Q: What does DFT-r2SCAN give for trigonal ordered Cd0.625Hg0.375S (#156)?
A: The electron band mass is 0.09 m_e.

Task: estimate the DFT-PBEsol result for orthorhombic Sc2TiS4 (#65).
Answer: calculated density 3.429 g/cc, mean nearest-neighbour (NN) spacing 2.493 Å, unit-cell parameter a 7.314 Å, b-axis length 10.00 Å, lattice constant c 3.522 Å and Ti-site bond length averaged over the 6 nearest neighbours 2.487 Å

Q: What does DFT-PBEsol give for orthorhombic Ru2IrNi (#25)?
A: The average volume per atom is 12.9 Å³/atom.

Q: What does DFT-r2SCAN give for orthorhombic ordered Ta0.25Nb0.75Mo (#47)?
A: The calculated density is 10.51 g/cc, the mean nearest-neighbour (NN) spacing is 2.784 Å, the unit-cell parameter a is 3.220 Å, the b-axis length is 4.547 Å, the lattice constant c is 9.106 Å and the mean first-shell distance ⟨R⟩ for the Nb site is 2.930 Å.

Q: What does DFT-PBEsol give for monoclinic CaLaPdZn2 (#5)?
A: The mean density of states in a window of roughly ±0.4 eV centred on EF is 0.629 states/eV per atom, the highest Γ-point phonon frequency of the simulation cell is 230.7 cm⁻¹ and the E_mix (ref. Ca2PdZn2 and La2PdZn2, both Immm) is 13.33 meV per atom.

Task: estimate the DFT-HSE06 result for orthorhombic Mo3Cu (#71).
Answer: formation energy from the elements 0.34 eV per atom

Task: estimate the DFT-PBEsol result for In2AlGaS4 (Cm) (+0.5% biaxial strain in the (010) plane) (remark: without LO-TO splitting).
Answer: highest optical phonon frequency at Γ 461 cm⁻¹

Q: What does LDA+U give for trigonal Cu2GaAlO4 (#164) (remark: doubtful)?
A: The directionally averaged hole effective mass (harmonic mean) is 2.678 m_e.

Q: What does DFT-r2SCAN give for monoclinic KInS (#11) (under biaxial strain of +3% in the (001) plane, other dimensions fixed)?
A: The mean nearest-neighbour (NN) spacing is 2.849 Å, the min. In–1NN distance is 2.641 Å and the distance from indium to the furthest atom in its first coordination sphere is 2.925 Å.

Task: estimate the MS1 result for La3CoAl3Si2 (P-62m).
Answer: average volume per atom 21.3 Å³/atom

Q: What does DFT-r2SCAN give for tetragonal Ga2AlP3 (#119) (+1.5% isotropic strain within the (001) plane)?
A: The frequency of the lowest Γ-point optical mode (negative values denote imaginary frequencies) is 108.2 cm⁻¹, the directionally averaged lattice thermal conductivity κL at room temperature is 44.97 W m-1 K-1, the κL (⊥ c, 300 K) is 49.44 W m-1 K-1 and the average lattice thermal conductivity of the isotopically pure crystal at room temperature is 46.44 W m-1 K-1.

Task: estimate the SevenNet-0 (machine-learned potential) result for WTiNb2C4 (Pmm2).
Answer: K0 290 GPa

Q: What does BEEF-vdW give for Ti3Cr2 (R-3m)?
A: The C33 is 253.2 GPa, the C44 is 64.16 GPa, the Poisson's ratio from the Hill-averaged bulk and shear moduli is 0.315, the polycrystalline P-wave velocity is 6.462 km/s, the polycrystalline transverse sound velocity is 3.361 km/s and the Debye temperature derived from elastic moduli is 457.4 K.

Task: estimate the PET-OMat-S+D3(BJ) (machine-learned potential) result for orthorhombic BaAlGaSe4 (#40) (+1.5% [001] uniaxial strain).
Answer: average volume per atom 28.7 Å³/atom

Q: What does DFT-PBEsol give for tetragonal EuRhGa (#129)?
A: The average volume per atom is 21.0 Å³/atom.

Task: estimate the DFT-HSE06 result for tetragonal ordered Sn0.2Si0.8 (#119) (cell parameters taken from GeSi4).
Answer: calculated Eg (direct) 0.494 eV

Q: What does PET-OMat-S (machine-learned potential) give for tetragonal MgHg4S3Te2 (#119) (remark: without LO-TO splitting)?
A: The highest optical phonon frequency at Γ is 279 cm⁻¹.

Task: estimate the DFT-r2SCAN result for tetragonal Au2Ni4In2BC (#139).
Answer: mean density of states in a window of roughly ±0.2 eV centred on EF 0.388 states/eV per atom

Task: estimate the AM05 result for orthorhombic SrCaZnGa (#38).
Answer: average volume per atom 27.7 Å³/atom

Task: estimate the AM05 result for monoclinic BaSrTiTe4 (#11) (remark: doubtful: it includes the strain energy of another functional's geometry).
Answer: formation energy from the elements -1.20 eV per atom

Task: estimate the DFT-r2SCAN result for hexagonal Ti4ZnInC2 (#187).
Answer: mean density of states in a window of roughly ±0.2 eV centred on EF 0.534 states/eV per atom

Task: estimate the DFT-PBEsol result for monoclinic YCO (#12).
Answer: frequency of the lowest Γ-point optical mode (negative values denote imaginary frequencies) 119.7 cm⁻¹

Task: estimate the HISS result for SC16 gallium(III) arsenide (+0.75% isotropic strain within the (111) plane).
Answer: calculated bandgap 0.27 eV
Experimentally, unstrained GaAs (phase not stated) has a band gap of 1.43 eV (E0 gap).

Task: estimate the MS0 result for tetragonal Ba4Ga4Al3Si (#121) (remark: doubtful: it includes the strain energy of another functional's geometry).
Answer: formation energy from the elements -0.36 eV per atom